Crystal	Space group	Case	Theory	Remark	Result
vitreous HfAl2O5	-	reaction Al-O + NH3 → Al-NH2 + H-O of one molecule with one Al-O bond, representative scissile bond of 1.82 Å, attacked Al center 5-fold coordinated by O, departing O 3-fold by Al, angled 98° and 132° from that bond	r²SCAN on r²SCAN+rVV10 geometries	barely checked against measurements; a learned potential made the glass; other bonds change too; probably about 0.2 eV too low, to judge by coupled cluster on molecules; the search is unsure in glasses with a metal; the attacked bond doesn't fully break	transition-state energy relative to the gas-phase molecule and pristine glass 3.19 eV
gas-phase reaction SiEt → Si + Et	-	-	PBE0-D3(BJ)	-	Si-C bond distance to the departing ligand in the reactant complex 1.890 Å; summed Wiberg-Mayer bond order to the departing ligand 1.00; k_rel (relaxed force constant) of the bond undergoing dissociation 233 N/m; Bader charge of the leaving ligand in the reactant -0.72 e; electronic dissociation energy to frozen fragments 316 kJ mol⁻¹
HfF4 (bulk)	C2/c	etch reaction HfF4(s) + 4 HI(g) → HfI4(g) + 4 HF(g)	RPBE//r²SCAN+rVV10	only r2SCAN+rVV10 has a lab check's verdict	net reaction energy per atom removed 1.96 eV
second transition state in the aqueous cleavage of the Si-Si bond of Si(OH)2-Si on an edge of a ten-atom cage cut from silicon and capped with H, as on a (100) face (a cluster model of silicon) by OH⁻	-	3 further explicit waters, etchant at 1 mol/L, associative path; at this point: Si-Si breaks	B3LYP-D4/C-PCM	-	silicon–silicon separation along the bond to the leaving group 2.999 Å; magnitude of the imaginary frequency ν‡ 65 cm^-1
cluster of 6 Ta atoms on Ru(0001)	-	most stable structure located, not reacted with the substrate	RPBE	the same calculation in r2SCAN+rVV10 missed its lab check; a larger cell may hold a lower, longer shape	Eb = [n E_adatom/slab − E_cluster/slab − (n − 1) E_slab]/n -0.13 eV; adatom detachment energy (one atom, final state an isolated adatom) -0.19 eV; formation energy per atom with respect to bulk metal 0.39 eV; Eb/n relative to isolated gas-phase atoms (positive = bound) 7.09 eV; E_4 + E_2 − EN (adsorbed clusters, N the total number of atoms) -0.10 eV; E_3 + E_3 − EN (adsorbed clusters, N the total number of atoms) -0.29 eV
α-cristobalite SiO2(101) with 4.9 Q3 silanols (single Si-OH) per nm²	-	reaction O-SiH2(NHtBu)* + NH3 → O-SiH2(NH2)* + tBuNH2 (co-reactant's ligand exchange; following O-H* + SiH2(NHtBu)2 → O-SiH2(NHtBu)* + tBuNH2; the grafted Si is bonded to one O of the surface), 1.63 nm² surface cell	rev-vdW-DF2//r²SCAN+rVV10	r2SCAN+rVV10 missed its lab check on barriers; a higher saddle may lie on the way; a lower path may exist; the by-product is still bonded	Eb,rev referenced to the adsorbed products 0.17 eV
polar orthorhombic (Pca21) HfO2 with Nd on 12.5% of the cation sites and compensating vacancies on 3.12% of the O sites	-	stress-free, one quasi-random Hf28Nd4O62 cell, lowest unconstrained path found for polarization reversal in 32 formula units	r2SCAN	not checked against measurements; the polar phase is strongly distorted	energy barrier to polarisation reversal, ΔEb 64.7 meV per formula unit
an isolated pair of neutral Se and Au atoms	-	lowest electronic state found, relative to the separate atoms	scalar-relativistic MP2	not checked against measurements	potential energy of interaction with the atoms 0.5 Å apart 3189.2 eV; potential energy of interaction with the atoms 0.6 Å apart 1678.6 eV; potential energy of interaction with the atoms 0.7 Å apart 955.8 eV; potential energy of interaction with the atoms 0.8 Å apart 576.0 eV; potential energy of interaction with the atoms 0.9 Å apart 355.0 eV; potential energy of interaction with the atoms 1 Å apart 220.0 eV